The reaction O-H* + MoCl5 → O-MoCl4* + HCl on aminated monoclinic HfO2(001), with 3.8 bridging NH2 and 3.8 bridging OH per nm² (1.06 nm² cell, gas at 10 Pa) was studied in transition-state theory on rev-vdW-DF2//r²SCAN+rVV10 (remark: this method missed its lab check on sticking probabilities; the adsorbed molecule has a nearly broken bond; the slab has a lower form; with estimated vibrations), where its log₁₀ of the net reaction rate per surface site (s⁻¹) at 150 °C, side reactions ignored equals 4.2, its log₁₀ of the net reaction rate per surface site (s⁻¹) at 250 °C, side reactions ignored equals 4.1, its log₁₀ of the net reaction rate per surface site (s⁻¹) at 350 °C, side reactions ignored equals 4.1 and its log₁₀ of the net reaction rate per surface site (s⁻¹) at 450 °C, side reactions ignored equals 4.0.